MgSr5Ba3 (Imm2) by PET-MAD-S 1.6 (machine-learned potential) -> formation energy 0.04 eV/atom